r²SCAN run on TiSiO4 (#36) finished: net magnetization = 0.00 μB per atom
r²SCANh run on YWN3 (Pna21) finished: net magnetization = 0.00 μB per atom